Relaxed structures from a DFT study of Al on Si's site next to a vacancy of O in Si2N2O (Cmc21)

They can include metastable forms and reference structures, such as a clean host or a free molecule. Learned potentials proposed many of the starting structures, and made any amorphous part.

A periodic cell (AlN64O31Si63, charge +1), relaxed in HSE06:
159
Lattice="-4.4433 -8.2584 -9.7141 4.4433 8.2584 -9.7141 13.33 2.7528 0" pbc="T T T"
N 1.937 -0.683 -17.751
N 6.395 2.076 -17.752
N 11.378 2.073 -17.756
O 8.891 1.148 -17.242
O 13.324 3.904 -17.231
Si 1.564 0.83 -17.012
Si 7.32 0.831 -17
Si 10.46 0.824 -17.004
Si 11.749 3.582 -17.001
N 2.498 -2.077 -15.33
N 1.956 0.688 -15.331
N 6.946 0.686 -15.327
N 10.854 0.655 -15.343
N 2.495 3.447 -15.333
N 6.384 3.44 -15.324
N 11.373 3.435 -15.326
O 8.879 4.367 -14.87
O 0.011 -1.12 -14.79
O 8.884 -1.148 -14.826
O 4.455 1.599 -14.795
Si 1.582 -0.829 -14.609
Si 7.317 -0.824 -14.57
Si 10.456 -0.847 -14.575
Si 2.891 1.944 -14.634
Si 6.037 1.93 -14.571
Si 11.746 1.913 -14.583
Si 7.317 4.686 -14.582
Si 10.445 4.716 -14.622
N 10.787 4.933 -12.972
N 2.489 -3.462 -12.909
N 6.386 -3.434 -12.895
N 2.001 -0.706 -12.913
N 6.941 -0.676 -12.898
N 10.807 -0.747 -12.896
N 11.396 1.963 -12.926
N 2.519 2.101 -12.924
N 6.41 2.075 -12.899
N 6.967 4.828 -12.901
N 15.28 7.58 -12.895
O -0.008 -4.361 -12.382
O 4.444 -1.602 -12.368
O 8.907 1.137 -12.365
O 4.466 3.896 -12.378
O 8.86 6.731 -12.346
Si -1.574 -4.713 -12.138
Si 1.557 -4.698 -12.14
Si 2.899 -2.011 -12.131
Si 6.033 -1.926 -12.141
Si 2.142 0.726 -12.106
Si 7.331 0.827 -12.142
Si 10.476 0.755 -12.144
Al 11.291 3.51 -12.098
Si 2.897 3.638 -12.123
Si 6.049 3.585 -12.145
Si 7.302 6.347 -12.137
Si 10.43 6.387 -12.143
N -1.946 -4.84 -10.464
N 1.944 -4.833 -10.469
N 6.932 -4.828 -10.472
N 2.486 -2.092 -10.474
N 6.398 -2.072 -10.472
N 2.029 0.67 -10.464
N 6.943 0.68 -10.477
N 10.862 0.667 -10.466
N 2.5 3.438 -10.467
N 6.413 3.434 -10.475
N 6.918 6.182 -10.469
N 10.825 6.196 -10.468
N 11.389 8.943 -10.469
N 15.275 8.936 -10.47
N 11.384 3.451 -10.346
O 4.442 -3.895 -9.964
O 0.008 -1.113 -9.961
O 8.895 -1.145 -9.965
O 4.459 1.622 -9.969
O 4.434 7.107 -9.953
O 13.327 7.1 -9.957
O 0.001 -6.667 -9.946
O 8.89 4.381 -9.949
Si -1.571 -6.347 -9.712
Si 1.571 -6.342 -9.708
Si 2.871 -3.603 -9.703
Si 6.017 -3.581 -9.718
Si 1.572 -0.862 -9.698
Si 7.325 -0.827 -9.722
Si 10.466 -0.836 -9.711
Si 6.043 1.93 -9.718
Si 11.757 1.925 -9.683
Si 2.911 1.97 -9.667
Si 7.316 4.686 -9.712
Si 10.458 4.706 -9.661
Si 6.004 7.426 -9.712
Si 11.754 7.432 -9.712
Si 14.891 7.437 -9.709
Si 16.195 10.185 -9.712
N 6.942 -0.668 -8.058
N -1.947 -6.188 -8.037
N 2.491 -3.431 -8.039
N 6.39 -3.43 -8.049
N 1.952 -0.677 -8.044
N 10.828 -0.682 -8.038
N 2.492 2.074 -8.027
N 6.397 2.076 -8.047
N 11.406 2.054 -8.005
N 6.937 4.827 -8.041
N 10.822 4.84 -7.996
N 11.381 7.583 -8.037
N 15.278 7.573 -8.044
O 4.441 -1.598 -7.551
O -0.001 -4.358 -7.527
O 8.892 1.153 -7.535
O 4.44 3.895 -7.535
O 13.329 3.906 -7.532
O 8.882 6.674 -7.52
Si -1.574 -4.671 -7.298
Si 1.57 -4.677 -7.284
Si 2.877 -1.923 -7.284
Si 6.017 -1.91 -7.314
Si 1.563 0.826 -7.275
Si 7.321 0.833 -7.292
Si 10.458 0.826 -7.276
Si 2.87 3.588 -7.271
Si 6.015 3.581 -7.291
Si 11.756 3.582 -7.274
Si 7.316 6.335 -7.293
Si 10.454 6.353 -7.264
N 6.396 -2.046 -5.653
N 2.49 -2.066 -5.617
N 1.943 0.673 -5.611
N 6.952 0.689 -5.62
N 10.819 0.684 -5.601
N 2.496 3.418 -5.608
N 6.385 3.431 -5.62
N 11.386 3.44 -5.602
N 10.821 6.201 -5.594
O -0.011 -1.157 -5.112
O 8.885 -1.165 -5.076
O 4.447 1.593 -5.11
O 8.887 4.358 -5.097
Si 1.557 -0.833 -4.857
Si 7.31 -0.82 -4.862
Si 10.45 -0.819 -4.856
Si 2.876 1.908 -4.854
Si 6.016 1.919 -4.863
Si 11.753 1.928 -4.855
Si 7.314 4.662 -4.872
Si 10.459 4.682 -4.854
N 1.912 -0.694 -3.182
N 6.931 -0.655 -3.192
N 2.513 2.038 -3.18
N 6.386 2.07 -3.189
N 11.387 2.072 -3.181
O 8.888 1.156 -2.672
O 13.327 3.914 -2.664
Si 1.564 0.818 -2.425
Si 7.316 0.838 -2.428
Si 10.455 0.84 -2.425
Si 11.758 3.582 -2.427
N 1.943 0.672 -0.752

A periodic cell (AlN64O31Si63, charge -1), relaxed in HSE06:
159
Lattice="-4.4433 -8.2584 -9.7141 4.4433 8.2584 -9.7141 13.33 2.7528 0" pbc="T T T"
N 1.961 -0.685 -17.764
N 6.386 2.07 -17.755
N 11.373 2.074 -17.76
O 13.334 3.888 -17.258
O 8.878 1.144 -17.229
Si 1.578 0.82 -17
Si 7.303 0.827 -16.995
Si 10.455 0.829 -16.998
Si 11.763 3.578 -17.002
N 2.495 -2.088 -15.341
N 1.948 0.671 -15.336
N 6.91 0.679 -15.327
N 10.826 0.685 -15.327
N 2.477 3.441 -15.348
N 6.403 3.428 -15.326
N 11.389 3.431 -15.334
O -0.003 -1.15 -14.892
O 8.876 -1.133 -14.803
O 4.414 1.634 -14.778
O 8.909 4.357 -14.747
Si 1.568 -0.844 -14.57
Si 7.3 -0.824 -14.568
Si 10.452 -0.819 -14.566
Si 5.991 1.927 -14.563
Si 11.77 1.92 -14.576
Si 7.326 4.665 -14.554
Si 2.823 1.936 -14.546
Si 10.495 4.668 -14.542
N 2.513 -3.454 -12.893
N 6.394 -3.421 -12.898
N 1.864 -0.741 -12.917
N 6.924 -0.674 -12.896
N 10.833 -0.67 -12.897
N 2.36 2.132 -12.935
N 6.391 2.075 -12.897
N 11.422 2.076 -12.904
N 6.915 4.82 -12.892
N 10.954 4.821 -12.896
N 15.282 7.61 -12.901
O 0 -4.361 -12.376
O 4.419 -1.605 -12.385
O 8.889 1.151 -12.384
O 4.418 3.872 -12.372
O 8.914 6.584 -12.392
Si 2.825 -1.903 -12.155
Si 2.829 3.561 -12.155
Si -1.576 -4.667 -12.144
Si 1.577 -4.677 -12.143
Si 5.988 -1.915 -12.143
Si 7.315 0.834 -12.142
Al 1.271 0.851 -12.134
Si 10.474 0.858 -12.15
Si 5.991 3.576 -12.137
Si 12.001 3.586 -12.146
Si 7.331 6.319 -12.142
Si 10.499 6.303 -12.146
N -1.961 -4.821 -10.475
N 1.952 -4.824 -10.469
N 6.942 -4.817 -10.47
N 2.492 -2.064 -10.465
N 6.381 -2.068 -10.472
N 6.925 0.684 -10.47
N 10.826 0.691 -10.473
N 2.479 3.436 -10.468
N 6.386 3.431 -10.468
N 11.431 3.43 -10.473
N 6.952 6.181 -10.47
N 10.853 6.179 -10.469
N 11.368 8.938 -10.468
N 15.282 8.949 -10.469
N 1.848 0.698 -10.377
O -0.005 -6.638 -9.957
O 8.877 -1.139 -9.953
O 4.416 1.61 -9.956
O 8.904 4.348 -9.961
O 4.449 7.117 -9.954
O 4.443 -3.902 -9.945
O -0.004 -1.216 -9.915
O 13.33 7.136 -9.949
Si -1.579 -6.326 -9.717
Si 1.569 -6.327 -9.713
Si 2.868 -3.568 -9.718
Si 6.014 -3.577 -9.713
Si 1.563 -0.819 -9.693
Si 7.302 -0.823 -9.716
Si 10.452 -0.816 -9.722
Si 2.824 1.906 -9.719
Si 5.986 1.923 -9.716
Si 11.767 1.923 -9.712
Si 7.329 4.665 -9.72
Si 10.488 4.656 -9.732
Si 6.026 7.427 -9.718
Si 11.755 7.433 -9.712
Si 14.909 7.435 -9.715
Si 16.204 10.188 -9.715
N 10.836 -0.673 -8.052
N 6.946 4.815 -8.05
N -1.956 -6.184 -8.049
N 2.498 -3.44 -8.038
N 6.401 -3.432 -8.044
N 1.943 -0.701 -8.008
N 6.928 -0.681 -8.042
N 2.507 2.076 -8.022
N 6.378 2.069 -8.043
N 11.371 2.077 -8.04
N 10.844 4.822 -8.049
N 11.377 7.578 -8.04
N 15.281 7.582 -8.04
O -0.001 -4.364 -7.524
O 4.445 -1.621 -7.511
O 8.878 1.142 -7.518
O 4.446 3.916 -7.507
O 13.336 3.895 -7.51
O 8.89 6.642 -7.533
Si -1.579 -4.675 -7.292
Si 1.573 -4.678 -7.283
Si 2.871 -1.936 -7.273
Si 6.019 -1.932 -7.278
Si 1.583 0.824 -7.285
Si 7.303 0.827 -7.286
Si 10.457 0.831 -7.287
Si 2.872 3.583 -7.28
Si 6.017 3.581 -7.285
Si 11.762 3.58 -7.287
Si 7.317 6.323 -7.29
Si 10.461 6.325 -7.292
N 2.506 -2.085 -5.598
N 6.402 -2.08 -5.609
N 1.953 0.678 -5.605
N 6.924 0.676 -5.614
N 10.84 0.688 -5.616
N 2.484 3.44 -5.607
N 6.404 3.426 -5.615
N 11.388 3.437 -5.612
N 10.837 6.184 -5.617
O 0.008 -1.147 -5.073
O 8.886 -1.13 -5.093
O 4.439 1.62 -5.096
O 8.893 4.354 -5.099
Si 1.586 -0.833 -4.852
Si 7.313 -0.827 -4.854
Si 10.464 -0.823 -4.855
Si 2.864 1.932 -4.857
Si 6.013 1.926 -4.856
Si 11.761 1.928 -4.855
Si 7.319 4.675 -4.852
Si 10.463 4.678 -4.857
N 1.979 -0.68 -3.182
N 6.939 -0.676 -3.182
N 2.491 2.08 -3.184
N 6.383 2.067 -3.183
N 11.372 2.089 -3.186
O 8.88 1.163 -2.651
O 13.336 3.888 -2.67
Si 1.582 0.826 -2.43
Si 7.308 0.83 -2.424
Si 10.457 0.842 -2.427
Si 11.758 3.592 -2.429
N 1.956 0.678 -0.76

A periodic cell (AlN64O31Si63, charge +1), relaxed in DD-r2SCAN (31.1% exact exchange):
159
Lattice="-4.4162 -8.2106 -9.6588 4.4162 8.2106 -9.6588 13.2486 2.7369 0" pbc="T T T"
N 11.314 2.06 -17.652
N 1.921 -0.68 -17.647
N 6.351 2.063 -17.648
O 8.836 1.145 -17.146
O 13.243 3.884 -17.135
Si 1.554 0.827 -16.914
Si 7.275 0.829 -16.902
Si 10.395 0.821 -16.906
Si 11.678 3.563 -16.903
N 10.781 0.655 -15.252
N 2.49 -2.062 -15.24
N 1.939 0.687 -15.241
N 6.908 0.685 -15.236
N 2.485 3.431 -15.243
N 6.34 3.424 -15.234
N 11.309 3.418 -15.236
O 8.825 4.341 -14.787
O 0.012 -1.118 -14.715
O 8.829 -1.143 -14.744
O 4.427 1.59 -14.709
Si 1.572 -0.824 -14.526
Si 7.273 -0.818 -14.486
Si 10.391 -0.842 -14.491
Si 2.872 1.934 -14.548
Si 5.999 1.92 -14.487
Si 11.677 1.901 -14.5
Si 7.273 4.659 -14.497
Si 10.381 4.689 -14.536
N 11.337 1.952 -12.85
N 10.716 4.902 -12.894
N 2.479 -3.443 -12.833
N 6.342 -3.414 -12.818
N 1.982 -0.701 -12.836
N 6.905 -0.672 -12.821
N 10.736 -0.743 -12.82
N 2.504 2.088 -12.847
N 6.368 2.062 -12.823
N 6.929 4.8 -12.825
N 15.182 7.536 -12.819
O -0.008 -4.332 -12.314
O 4.416 -1.588 -12.301
O 8.855 1.135 -12.297
O 4.438 3.874 -12.311
O 8.806 6.695 -12.279
Si -1.564 -4.683 -12.068
Si 1.546 -4.669 -12.07
Si 2.881 -1.997 -12.062
Si 5.994 -1.912 -12.071
Si 7.289 0.825 -12.072
Si 10.414 0.754 -12.074
Si 2.879 3.619 -12.054
Si 6.011 3.566 -12.074
Si 7.259 6.312 -12.066
Si 10.366 6.351 -12.072
Si 2.122 0.723 -12.035
Al 11.235 3.491 -12.028
N -1.929 -4.808 -10.402
N 1.927 -4.801 -10.407
N 6.895 -4.797 -10.409
N 2.477 -2.076 -10.412
N 6.353 -2.056 -10.409
N 2.01 0.67 -10.402
N 6.906 0.68 -10.415
N 10.791 0.666 -10.404
N 2.49 3.421 -10.405
N 6.368 3.417 -10.412
N 6.882 6.149 -10.406
N 10.754 6.164 -10.405
N 11.324 8.894 -10.406
N 15.177 8.888 -10.407
N 11.322 3.434 -10.285
O 0.001 -6.629 -9.892
O 4.414 -3.873 -9.909
O 0.009 -1.111 -9.901
O 8.84 -1.139 -9.911
O 4.431 1.612 -9.914
O 8.837 4.354 -9.894
O 4.407 7.065 -9.898
O 13.246 7.059 -9.902
Si -1.561 -6.309 -9.655
Si 1.561 -6.304 -9.652
Si 5.98 -3.56 -9.662
Si 7.281 -0.821 -9.666
Si 10.402 -0.83 -9.655
Si 6.005 1.919 -9.662
Si 7.273 4.659 -9.655
Si 5.967 7.383 -9.656
Si 11.683 7.39 -9.655
Si 14.799 7.395 -9.652
Si 16.097 10.126 -9.656
Si 2.854 -3.581 -9.647
Si 1.563 -0.856 -9.641
Si 11.687 1.914 -9.626
Si 2.893 1.958 -9.61
Si 10.394 4.679 -9.605
N -1.93 -6.153 -7.988
N 2.48 -3.411 -7.991
N 6.347 -3.411 -8
N 1.937 -0.673 -7.995
N 6.905 -0.665 -8.01
N 10.756 -0.679 -7.989
N 11.34 2.042 -7.956
N 2.482 2.062 -7.979
N 6.352 2.063 -7.999
N 6.9 4.798 -7.992
N 11.317 7.538 -7.989
N 15.179 7.528 -7.995
N 10.752 4.811 -7.948
O -0.002 -4.33 -7.486
O 4.415 -1.587 -7.509
O 8.837 1.15 -7.494
O 4.413 3.876 -7.494
O 13.248 3.885 -7.491
O 8.829 6.638 -7.481
Si -1.564 -4.642 -7.256
Si 5.981 -1.897 -7.271
Si 7.272 6.3 -7.251
Si 1.56 -4.648 -7.241
Si 2.861 -1.91 -7.24
Si 1.554 0.823 -7.232
Si 7.277 0.83 -7.25
Si 10.392 0.823 -7.233
Si 2.854 3.57 -7.228
Si 5.977 3.562 -7.249
Si 11.685 3.564 -7.231
Si 10.389 6.318 -7.222
N 2.481 -2.051 -5.581
N 6.353 -2.032 -5.618
N 1.926 0.673 -5.575
N 6.914 0.688 -5.586
N 10.747 0.684 -5.566
N 2.486 3.402 -5.573
N 6.341 3.414 -5.585
N 11.322 3.424 -5.567
N 10.749 6.168 -5.559
O -0.01 -1.151 -5.085
O 4.419 1.584 -5.084
O 8.833 4.33 -5.07
O 8.831 -1.158 -5.05
Si 1.547 -0.828 -4.827
Si 7.266 -0.815 -4.833
Si 10.386 -0.813 -4.827
Si 2.859 1.897 -4.825
Si 5.978 1.908 -4.835
Si 11.682 1.917 -4.826
Si 7.271 4.635 -4.843
Si 10.395 4.655 -4.825
N 1.895 -0.691 -3.161
N 6.894 -0.652 -3.17
N 2.502 2.026 -3.159
N 6.342 2.057 -3.169
N 11.322 2.06 -3.16
O 8.834 1.153 -2.659
O 13.245 3.896 -2.651
Si 1.553 0.815 -2.41
Si 7.272 0.835 -2.413
Si 10.391 0.838 -2.41
Si 11.687 3.564 -2.412
N 1.926 0.672 -0.744

A periodic cell (AlN64O31Si63, charge -1), relaxed in DD-r2SCAN (31.1% exact exchange):
159
Lattice="-4.4162 -8.2106 -9.6588 4.4162 8.2106 -9.6588 13.2486 2.7369 0" pbc="T T T"
N 1.944 -0.684 -17.662
N 6.342 2.056 -17.653
N 11.309 2.06 -17.659
O 13.253 3.867 -17.164
O 8.824 1.14 -17.136
Si 1.568 0.816 -16.904
Si 7.26 0.822 -16.899
Si 10.39 0.825 -16.903
Si 11.692 3.558 -16.907
N 2.486 -2.074 -15.253
N 2.467 3.422 -15.26
N 1.931 0.669 -15.249
N 6.873 0.676 -15.239
N 10.754 0.683 -15.239
N 6.359 3.409 -15.239
N 11.324 3.412 -15.247
O -0.004 -1.147 -14.812
O 8.822 -1.129 -14.723
O 4.388 1.621 -14.699
O 8.854 4.329 -14.668
Si 1.558 -0.841 -14.489
Si 7.257 -0.821 -14.486
Si 10.387 -0.815 -14.485
Si 2.808 1.923 -14.464
Si 5.954 1.914 -14.482
Si 11.699 1.908 -14.495
Si 7.281 4.637 -14.473
Si 10.429 4.64 -14.461
N 2.355 2.117 -12.86
N 2.503 -3.436 -12.819
N 6.35 -3.404 -12.825
N 1.847 -0.74 -12.844
N 6.886 -0.673 -12.823
N 10.763 -0.668 -12.823
N 6.347 2.061 -12.823
N 11.358 2.063 -12.831
N 6.878 4.79 -12.818
N 10.88 4.79 -12.822
N 15.184 7.563 -12.827
O 0 -4.333 -12.31
O 4.392 -1.594 -12.319
O 8.835 1.145 -12.318
O 4.392 3.853 -12.306
O 8.859 6.549 -12.325
Si -1.565 -4.64 -12.076
Si 1.567 -4.649 -12.074
Si 2.809 -1.891 -12.087
Si 5.951 -1.903 -12.075
Al 1.265 0.847 -12.066
Si 7.271 0.83 -12.074
Si 10.41 0.853 -12.082
Si 2.814 3.541 -12.087
Si 5.954 3.556 -12.069
Si 11.926 3.567 -12.078
Si 7.287 6.283 -12.075
Si 10.434 6.267 -12.078
N -1.944 -4.791 -10.415
N 1.935 -4.795 -10.409
N 6.905 -4.788 -10.411
N 2.482 -2.052 -10.404
N 6.337 -2.054 -10.412
N 6.888 0.682 -10.41
N 10.755 0.688 -10.413
N 2.469 3.418 -10.408
N 6.343 3.412 -10.408
N 11.365 3.411 -10.413
N 6.915 6.147 -10.411
N 10.782 6.145 -10.409
N 11.304 8.888 -10.408
N 15.183 8.898 -10.41
N 1.835 0.694 -10.317
O -0.004 -6.603 -9.904
O 4.416 -3.883 -9.892
O -0.004 -1.212 -9.86
O 8.823 -1.135 -9.901
O 4.39 1.597 -9.903
O 8.849 4.321 -9.909
O 4.422 7.073 -9.902
O 13.248 7.092 -9.897
Si -1.568 -6.291 -9.663
Si 1.559 -6.292 -9.659
Si 5.977 -3.557 -9.66
Si 2.852 -3.549 -9.664
Si 7.259 -0.82 -9.662
Si 10.387 -0.812 -9.668
Si 2.809 1.894 -9.665
Si 5.95 1.911 -9.661
Si 11.696 1.91 -9.658
Si 7.285 4.637 -9.665
Si 10.423 4.628 -9.677
Si 5.989 7.382 -9.663
Si 11.684 7.389 -9.658
Si 14.817 7.391 -9.661
Si 16.106 10.128 -9.661
Si 1.553 -0.816 -9.639
N -1.938 -6.151 -8.003
N 2.488 -3.423 -7.992
N 6.357 -3.415 -7.998
N 1.926 -0.7 -7.962
N 6.891 -0.68 -7.996
N 10.764 -0.672 -8.005
N 2.497 2.062 -7.976
N 6.335 2.054 -7.996
N 11.306 2.062 -7.994
N 6.909 4.785 -8.003
N 10.773 4.792 -8.002
N 11.313 7.532 -7.994
N 15.182 7.536 -7.994
O -0.001 -4.336 -7.485
O 4.419 -1.61 -7.473
O 8.824 1.137 -7.479
O 4.419 3.895 -7.468
O 13.255 3.874 -7.472
O 8.836 6.606 -7.495
Si -1.568 -4.648 -7.251
Si 10.397 6.289 -7.251
Si 1.562 -4.651 -7.242
Si 2.854 -1.925 -7.233
Si 5.982 -1.92 -7.238
Si 1.573 0.819 -7.245
Si 7.26 0.822 -7.246
Si 10.392 0.826 -7.246
Si 2.855 3.563 -7.241
Si 5.98 3.56 -7.244
Si 11.692 3.559 -7.247
Si 7.274 6.287 -7.25
N 2.496 -2.072 -5.566
N 6.358 -2.066 -5.576
N 1.937 0.675 -5.573
N 6.887 0.673 -5.582
N 10.769 0.685 -5.584
N 2.474 3.422 -5.575
N 6.36 3.408 -5.583
N 11.324 3.418 -5.579
N 10.765 6.149 -5.585
O 8.832 -1.127 -5.068
O 4.412 1.608 -5.071
O 8.839 4.326 -5.075
O 0.008 -1.144 -5.049
Si 1.576 -0.829 -4.825
Si 7.269 -0.824 -4.827
Si 10.399 -0.819 -4.829
Si 2.848 1.919 -4.83
Si 5.976 1.914 -4.829
Si 11.69 1.915 -4.828
Si 7.276 4.647 -4.825
Si 10.398 4.649 -4.83
N 1.962 -0.678 -3.163
N 6.902 -0.674 -3.163
N 2.481 2.066 -3.165
N 6.339 2.053 -3.164
N 11.308 2.075 -3.168
O 13.255 3.868 -2.659
O 8.826 1.158 -2.641
Si 1.572 0.822 -2.418
Si 7.264 0.826 -2.412
Si 10.392 0.837 -2.414
Si 11.687 3.571 -2.417
N 1.939 0.676 -0.755
